DFT results

| crystal | space group | case | method | lowest optical phonon at the zone centre (negative if imaginary) [cm⁻¹] |
|---|---|---|---|---|
| tetragonal LiCuGa₂Se₄ | I4̄, no. 82 | uniaxial strain ε = -0.75% along [110] | PBEsol | 62.81 |